First-principles data

hybrid DFT (HSE06) run on Fr4HgAsP (P21/m) finished: mean shortest distance from P to any other atom = 2.398 angstrom, mean shortest distance from As to any other atom = 2.503 angstrom